First-principles data

| Formula | Space group | Case | Method | Calculated band-gap energy [eV] |
|---|---|---|---|---|
| KAuAl2O4 | P-3m1 | 2 + 2 superlattice | DFT-HSE06 | 1.56 |
| Ba2ZnHgO4 | No. 11 | 2 + 2 superlattice | RS-DDH | 4.82 |
| La2Pd4Sb2AsP | No. 115 | 1 + 1 superlattice | DFT-HSE06 | 0.00 |
| Pd3Cd | No. 194 | - | rev-vdW-DF2 | 0.00 |